Calculated properties

According to PBEsol ΔSCF on r2SCAN+rVV10 geometries, an O atom (bonded to Mo) of intact adsorbed MoOCl4 on low-cristobalite SiO2 (101) facet terminated by single silanols at 4.9/nm² (coverage 0.61 per nm²) (remark: its lab check passed, but had no case like this) has a core-level O 1s binding energy (from the vacuum level of the adsorbate-free surface, calibrated to one measured line) of 537.92 eV and a core-level O 1s binding-energy shift (relative to the substrate's own line) of -0.02 eV.